Compound	Symmetry	Case	Theory	Remark	Result
the gas-phase dissociative ionization e⁻ + WOCl4(thf) → WOCl4⁺ + THF + 2 e⁻	-	thf: tetrahydrofuran	ωB97M-V//ωB97X-D3(BJ)	not checked against measurements	0 K thermochemical limit for the reaction 11.32 eV
oxygen vacancy in amorphous mixed In–Si oxide, metal ratio In:Si = 14:1	-	mean over 11 sites with 4 In around the O site	HSE06	a learned potential made the glass; probably too shallow; leaves out levels buried in the valence band; some of its traps are shallow in r2SCAN, and may ionise in a larger cell	filled Kohn-Sham defect level relative to the conduction band minimum, charge 0 -0.62 eV
(0001) face of beta-Si3N4 bearing 6.0 OH and 6.0 NH species per square nanometre	-	surface N atom (bonded to 2 H and 2 Si; donating 2 H bonds to O; 1.3 Å below the adsorbate-free surface's top heavy atom) beside intact adsorbed AlMe2Cl, coverage 0.67 per nm²	r²SCAN on r²SCAN+rVV10 geometries	the surface is metastable, as it has a lower form; a bond of the surface opens	Bader charge on N in the ground state -1.84 e; Bader atomic charge q(N) in the core-hole final state, hole charge counted -1.54 e
interstitial F in amorphous InGaZnO4 (cooled at 270 K/ps)	-	mean over sites	HISS	a learned potential made the glass; not checked against measurements; a lower hop is often missed; one hop doesn't show how mobile it is	lowest F hopping barrier, q = -1 0.99 eV
hydroxylated α-Al2O3(0001), with 15.3 bridging OH per nm²	-	Mg atom (bonded to 2 C, and to 3 O of the surface) of intact adsorbed Mg(EtCp)2, coverage 0.73 per nm²	HSE06 ΔSCF on r²SCAN+rVV10 geometries	its lab check passed, but had no case like this; partly dissociated, with a bond stretched by over 18%; its calibration, in a metal, may not carry over	Mg 2p3/2 core-level binding energy (CLBE, from the surface's pre-adsorption vacuum level, aligned to one measured peak) 53.89 eV
reaction Ir(cod)(Cp)* → Ir(Cp)* + cod* on Ir(211) precovered with 5.5 H per nm²	-	1.82 nm² cell, cod: 1,5-cyclooctadiene	harmonic transition-state theory on RPBE//rev-vdW-DF2	the barrier may be far too high, as the path may not begin at the reactant's lowest pose; DFT didn't follow the whole path; may be too fast, as any rise to the separated fragments isn't counted	log10 γ (reaction probability per gas-phase collision with the surface, no blocking by the layer, 300 °C) -11.1
Al7BN8	Cm	Bi on Al's site, an ordered alloy, on the 4b site with 4 N neighbours at a mean 1.88 Å	r²SCAN	-	closest bismuth–nitrogen distance, charge state -2 2.19 angstrom; Δr(Bi) from the lattice site, q = -2 0.26 angstrom
Mo adatom on single-layer 1T-PtSe2	-	-	GGA-PBEsol	the same calculation in r2SCAN+rVV10 missed its lab check on metal adatoms; the adatom is metastable, as it's lower once it enters or rearranges the surface	adsorption energy relative to the free atom (negative = bound) -3.567 eV
Mg,Nb-codoped polar orthorhombic HfO2 (Pca2₁) with 6.25% Mg and 12.5% Nb on the cation sites	-	stress-free, one quasi-random Hf26Nb4Mg2O64 cell	r²SCAN+rVV10	-	average dynamical charge of Nb, Born (transverse) 6.12 e; average dynamical charge of Hf, Born (transverse) 5.24 e; average dynamical charge of Mg, Born (transverse) 2.39 e; average dynamical charge of O, Born (transverse) -2.59 e
amorphous In-Ga-Zn oxide (In:Ga:Zn = 3:1:1)	-	O atom (bonded to 3 In and 1 Zn; 3.07 Å from the defect) at an O vacancy with one H 2.2 Å away (charge -1; as H on metal; the missing O was bonded to 2 In and 1 Zn; the metals nearest to the vacant site are In at 1.6 Å, Zn at 1.7 Å, In at 2.4 Å, Ga at 3.3 Å and In at 3.5 Å)	HSE06 on r²SCAN geometries	such values missed their lab check; a learned potential made the glass; it may ionize in a larger cell; metals trap two of the electrons, and in HSE06 such forms are almost never as stable as charge +1	¹⁷O QCC (C_Q) -1.89 MHz
the aqueous reaction CH3C(O)OOH + Si(OH)3(Si(GeH3)(SiH3)2) → CH3COOH + Si(OH)3(OSi(GeH3)(SiH3)2)	-	undissociated molecules at 1 mol/L in pure water, no explicit solvent	DLPNO-CCSD(T)/CBS//B3LYP-D4 plus ωB97M-V/SMD solvation	checked against only a few measurements	ΔG at 25 °C -523.2 kJ/mol
monoclinic HfO2	P21/c	C_O–Sn_Hf complex, on the O site with 3 Hf neighbours at a mean 2.08 Å, net spin 0 μB at charge +2 and 1 μB at charge +1, in a metastable form at charge +1	r²SCAN	it has rearranged away from the named sites; one charge is never the lowest (negative U); the host also self-traps holes; such barriers missed their lab check, and real ones can be far lower	classical hole-capture energy barrier from the crossing of the configuration-coordinate curves, initial charge +1 2.34 eV
porous organosilica glass (SiCOH) with Me/Si = 2/3 (simulation cell: Si27C18O45H54)	-	reaction Si-O + H2S → Si-SH + H-O of one molecule with one Si-O bond, mean over 3 typical bonds	rev-vdW-DF2 on r²SCAN+rVV10 geometries	barely checked against measurements; the glass is a bond-switching model; probably about 0.2 eV too low, to judge by coupled cluster on molecules	transition state energy ETS (referenced to the free gas and pristine glass) 1.76 eV; energy barrier relative to the most stable pre-reaction complex at the bond 2.11 eV
zinc-blende CdS	F-43m	point defect Te_S	DD-RSH-CAM	-	closest tellurium–sulfur distance, charge state +2 2.43 angstrom; Δr(Te) from the lattice site, q = +2 0.69 angstrom
tetragonal rutile SnO2	-	point defect Y_Sn, charge 0, spin 1/2, about Cs symmetry, nucleus: O with 2 Sn at 2.14 to 2.15 Å and 1 Y at 2.38 Å, with the most spin	HSE06	-	Np↑ − Np↓ in the atom's PAW sphere 0.696 electrons
Ge(100)-(2×1), with one F on each dimer atom	-	etch step Br2(g) → Br (on a further Ge and a further Ge) + Br (on the site's own Ge), with the surface's Ge-Ge parted, and Ge-F formed (the first reaction of Br2 near the Ge-Ge back bond of (*Ge)2GeF2; once the site has reacted with 1 F2), 1.28 nm² cell	r²SCAN+rVV10	its k-points omit Γ, so the gap may be too wide	slab HOMO energy vs. vacuum before the reaction step -7.32 eV; position of the slab's lowest empty level prior to reaction, with the vacuum level set to zero -5.96 eV
hexagonal La2O3	P-3m1	point defect Cr_La, net spin 5 μB at charge -2 and 4 μB at charge -3	HISS	one charge is never the lowest (negative U); the spin is unsure; it has rearranged away from the named sites; the host also self-traps holes; such values missed their lab check	spectral width of the emission at T = 0 K (h⁺ capture, initial q = -3) 0.39 eV
amorphous In-Zn oxide (In:Zn = 1:3)	-	O atom (neighbours Zn at 1.84 Å (which has 4 O), Zn at 1.84 Å (4 O), In at 2.11 Å (4 O); H at 2.26 Å; 2.26 Å from the defect) at an O vacancy with one H 4.1 Å away (charge -1; as H on metal; the missing O was bonded to 1 In and 3 Zn; the metals nearest to the vacant site are In at 1.4 Å, Zn at 1.8 Å, Zn at 2.1 Å, Zn at 2.7 Å and Zn at 3.3 Å)	HSE06 ΔSCF on r²SCAN geometries	not checked against measurements; a learned potential made the glass; it may ionize in a larger cell; metals trap two of the electrons, and in HSE06 such forms are almost never as stable as charge +1; without the cell's charged background, about 0.2 eV higher per unit of positive charge	O 1s core-level binding energy shift relative to the O average in the defect-free film -1.26 eV
amorphous Ga-Zn mixed oxide with a molar Ga-to-Zn ratio of 5:1	-	O atom (neighbours Ga at 1.78 Å (which has 4 O), Zn at 1.95 Å (5 O), Zn at 1.97 Å (4 O); 3.54 Å from the defect) at an O vacancy (charge 0; the missing O was bonded to 3 Ga and 1 Zn; nearest metals Ga at 1.6 Å, Ga at 1.8 Å, Ga at 2.1 Å, Zn at 2.7 Å and Ga at 3.5 Å), 1 eV broadening, energy scale calibrated to ZnO's measured peak	LAK with a full core hole on r²SCAN geometries	such values missed their lab check; a learned potential made the glass	onset energy of the oxygen K-edge NEXAFS spectrum at the 0.25 Mb level 531.86 eV; O K-edge XAS centroid (528–548 eV) 538.80 eV; O K-edge XAS peak position (1st of 3 peaks) 534.7 eV; O K-edge absorption peak energy (2nd of 3 peaks) 540.3 eV; hν at O K-edge XAS peak 3 of 3 544.0 eV
a-InGaZnO (In:Ga:Zn = 2:1:3)	-	O atom (of those within 4 Å) whose 1s level changes most at interstitial H (charge -1)	LAK ΔSCF on r²SCAN geometries	not checked against measurements; a learned potential made the glass; without the cell's charged background, about 0.2 eV higher per unit of positive charge; some sites aren't minima in HSE06; some sites include a lasting rearrangement of the glass; most sites probably have a lower form	mean O 1s core-level binding-energy shift over the 3 sites bonded to 1 In, 1 Ga and 1 Zn (relative to the O mean in the defect-free film) -0.51 eV; mean O 1s core-level binding-energy shift over the 3 sites bonded to 1 In, 1 Ga and 2 Zn (relative to the O mean in the defect-free film) -0.14 eV; mean O 1s binding-energy shift of the 3 sites coordinated by 1 In and 3 Zn, referenced to the mean for O in the defect-free film 0.10 eV
gas-phase dissociative electron attachment e⁻ + Ti(OMe)4(SMe2) → Ti(OMe)3(SMe2) + OCH3⁻	-	-	PBE0-D3(BJ)//ωB97X-D3(BJ)	not checked against measurements	0 K thermochemical limit for the reaction 2.37 eV
F-containing O vacancy near the interface of Al2O3 on an As-terminated In0.5Ga0.5As(001) surface	-	1.8 Å into the amorphous Al2O3 from interface 1, the upper As-terminated (001) face of In0.5Ga0.5As against Al2O3	TASK	one site in one model; a metastable level in HSE06; the same calculation in HSE06 missed its lab check	E(+1/0) − EV, with EV of In0.5Ga0.5As 0.43 eV; E(0/-1) − EV, with EV of In0.5Ga0.5As 0.58 eV
cubic In2O3	-	C_O–H_i complex, net spin 1 μB at charge 0 and 0 μB at charge -1	HSE06 + one-dimensional multiphonon theory	one charge is never the lowest (negative U); the carrier changes its orbital on the way; such values missed their lab check badly, and real capture can be far faster	direct multiphonon electron capture cross-section at 300 K, charge state 0 2.5e-17 cm²; direct multiphonon electron capture cross-section at 150 K, charge state 0 2.4e-18 cm²; direct multiphonon electron capture cross-section at 450 K, charge state 0 6.8e-17 cm²; direct multiphonon rate coefficient for electron capture at T = 300 K into the defect with initial charge q = 0 6.3e-10 cm³/s; Ea of the electron capture cross section around 300 K, defect initially in charge state 0 0.07 eV
c-BP	-	point defect C_i, neutral, 1e20 defects/cm³	HSE06 (partly with r²SCAN force constants) + T-matrix and Boltzmann transport	the same calculation in r2SCAN missed its lab check; from a small supercell, whose images affect the defect strongly	lattice thermal conductivity κL at 200 K 197 W m⁻¹ K⁻¹; lattice thermal conductivity κL at 400 K 107 W m⁻¹ K⁻¹; lattice thermal conductivity κL at 600 K 79.3 W m⁻¹ K⁻¹